First-principles data

Crystal, Space group, Functional, Elastic Debye temperature [K]
gallium lead telluride (Ga2PbTe4), "C2/m, No. 12", DFT-PBEsol, 144.6
thallium indium bromide (TlInBr3), "R3, No. 146", DFT-PBEsol, 93.00